crystal	space group	system	method	result
hexagonal Ti2SnN	No. 194	(10-12) facet	DFT (r2SCAN)	vacuum work function 3.55 eV
TiW2Re	F-43m	(311) surface	DFT (r2SCAN)	E_surf 3.74 J m⁻²
orthorhombic La3RuGe3	No. 63	(021) facet	DFT (r2SCAN)	E_surf 0.85 J m⁻²
orthorhombic YSc4O	No. 63	(110) facet	DFT (r2SCAN)	vacuum work function 2.90 eV